Calculated properties

| crystal | space group | system | functional | remark | result |
|---|---|---|---|---|---|
| β-Ga2O3 | - | beryllium incorporated on the gallium sublattice neighboring a gallium vacancy | DFT-HSE06 | Be_Ga–v_Ga(-4) may not be converged; Be_Ga–v_Ga can rearrange into a lower defect; v_Ga can rearrange into a lower defect | E_bind (> 0 is attractive) for (Be_Ga–V_Ga)′′′′ from Be_Ga′ + V_Ga′′′ -0.86 eV |
| intermetallic Ta2FePtSn2 | No. 122 | tin vacancy | r²SCAN with HSE06 band edges | - | (2−/1−) thermodynamic transition level above the valence band edge 0.76 eV; (2−/1−) thermodynamic transition level below the conduction band edge 0.64 eV; (3−/2−) thermodynamic transition level above the valence band edge 0.86 eV; (3−/2−) thermodynamic transition level below the conduction band edge 0.54 eV; (4−/3−) thermodynamic transition level above the valence band edge 0.95 eV; (4−/3−) thermodynamic transition level below the conduction band edge 0.45 eV |
| delafossite AgRhO2 | R-3m | O vacancy, in the growth that favours it most | r²SCAN with HSE06 band edges | further charges may be stable | charge-state 0 formation energy (E_F at the VB maximum) 1.41 eV |
| SrMg2Bi2 | P-3m1 | Mg on Sr's site, in the growth that favours it most | r²SCAN+rVV10 with HSE06 band edges | - | defect formation energy E^f for a mid-gap Fermi level 0.30 eV |
| CdZnSeS | P3m1 | (11-20) surface, ending in CdZnSeS over CdZnSeS, from the bulk band edges | DFT-r2SCAN | - | E_vac − E_VBM 6.0 eV |
| CuAu-ordered GaAlAs2 | No. 115 | arsenic vacancy | DD-RSH-CAM | further charges may be stable | (2−/1−) thermodynamic transition level above the valence band edge 1.72 eV; (2−/1−) thermodynamic transition level below the conduction band edge 0.29 eV; (3−/2−) thermodynamic transition level above the valence band edge 1.91 eV; (3−/2−) thermodynamic transition level below the conduction band edge 0.10 eV |
| Sr3Ge2B6O16 | No. 2 | beryllium incorporated on the boron sublattice, Wyckoff position 2i (0.27, 0.74, 0.3), at the chemical potential limit that most favours the defect | r²SCAN with HSE06 band edges | further charges may be stable | defect formation energy E^f for a mid-gap Fermi level -0.20 eV |
| intermetallic CaCr2Al10 (210) surface | No. 129 | 2 Al termination above 4 Al and, on the other side, CrAl3 termination above 2 Ca | DFT-r2SCAN | - | mean E_surf 1.29 J/m^2; mean tensile surface stress averaged over in-plane directions 0.7 N/m |
| C40H26K2O8 (100) surface | No. 15 | a half layer of KH termination above O | r²SCAN+rVV10 | - | energy of filled surface states above the top of the valence band 0.17 eV; onset of empty surface states below the bulk CB edge 0.15 eV; average surface stress (f_xx + f_yy)/2 (positive in tension) -0.4 N/m |
| Ti8ON7 (311) surface | No. 225 | 2 Ti (out of 3 Ti) termination above 4 N | DFT-r2SCAN | - | work function 3.6 eV |
| cadmium zinc oxide CdZn4O5 | No. 119 | (1110) surface plane, CdZn4O5 termination above CdZn4O5 | DFT-r2SCAN | - | calculated surface electronic gap 0.72 eV |
| Ge2TeS (001) surface | No. 11 | S termination above Ge, from the bulk band edges | DFT-r2SCAN | - | E_vac − E_VBM 4.8 eV |
| lutetium manganese phosphide LuMn4P2 | No. 136 | - | DFT-r2SCAN | - | mean atomic volume 14 Å³/atom |
| luzonite-type InGa3P4 | P-43m | Mg on Ga's site, in the growth that favours it most | r²SCAN with HSE06 band edges | - | defect formation energy E^f for a mid-gap Fermi level 0.27 eV |
| intermetallic CaAuIn2 | No. 63 | dilute Zr dopant | DFT-r2SCAN | it replaces Ca; with a chemical potential of -1.62 eV for the replaced atom | solution energy relative to the elemental solute -0.04 eV |
| AgCuHgSiS4 (112) surface | No. 82 | a half layer of S termination above S and AgCuHgSi, from the bulk band edges | DFT-HSE06 | - | E_vac − E_VBM 6.6 eV |